DFT results

PBE predicts that the (010) surface of Ni2GeSi (Pmc21) (16.9 Å film) has a workfunction of 4.10 eV.